First-principles data

## NiTi2B2 (No. 127), fixed Ti2RuB2 cell
TPSS results
near-Fermi-level density of states (DOS, window half-width ≈ 0.2 eV): 0.871 states/eV per atom

## CsIn2 (Imma)
TASK results
near-Fermi-level density of states (DOS, window half-width ≈ 0.2 eV): 0.692 states/eV per atom

## GaYSr (No. 129)
LDA results
near-Fermi-level density of states (DOS, window half-width ≈ 0.2 eV): 0.628 states/eV per atom

## TeSe2 (No. 65)
PBEsol+D3(BJ) results
near-Fermi-level density of states (DOS, window half-width ≈ 0.2 eV): 0.660 states/eV per atom
Fermi velocity averaged over the Fermi surface: 4.315 10⁵ m/s

## MgPd5Se (P4/mmm), on the lattice of MgPd5Te
LDA results
near-Fermi-level density of states (DOS, window half-width ≈ 0.2 eV): 0.321 states/eV per atom

## MoSi2-type AlAu2, (110)-plane biaxial strain: +2%
PBEsol results
near-Fermi-level density of states (DOS, window half-width ≈ 0.2 eV): 0.229 states/eV per atom
Fermi velocity averaged over the Fermi surface: 11.73 10⁵ m/s
half-trace of the in-plane stress tensor (compression negative): 2.961 GPa

## GaZn2SrSi (No. 107), ε = +2.4% along [100], all other strain components zero
HSE12s results
near-Fermi-level density of states (DOS, window half-width ≈ 0.2 eV): 0.212 states/eV per atom
E_strained − E_unstrained: 4.277 meV atom⁻¹
uniaxial stress (tension positive): 2.730 GPa

## GaAlY6N2 (No. 225)
r2SCAN+SOC results
near-Fermi-level density of states (DOS, window half-width ≈ 0.2 eV): 0.385 states/eV per atom

## Al3CuNiZnY3 (No. 174)
optB86b-vdW results
near-Fermi-level density of states (DOS, window half-width ≈ 0.2 eV): 0.748 states/eV per atom

## CdInLa2 (No. 123)
PBEsol results
near-Fermi-level density of states (DOS, window half-width ≈ 0.2 eV): 1.132 states/eV per atom
Fermi velocity averaged over the Fermi surface: 2.649 10⁵ m/s
VRH shear modulus G: 17.61 GPa
aggregate Young's modulus Y (VRH): 47.29 GPa
elastic stiffness constant C11: 57.28 GPa
elastic stiffness constant C12: 42.94 GPa

## GdSnN (P4/nmm), at 0.5 GPa
WC results
near-Fermi-level density of states (DOS, window half-width ≈ 0.2 eV): 0.482 states/eV per atom
DOS spin polarization near E_F: 18.92 %
maximum site-projected spin moment: 6.796 μB

## B3AlAsSb3 (No. 156)
r2SCAN results
near-Fermi-level density of states (DOS, window half-width ≈ 0.2 eV): 0.142 states/eV per atom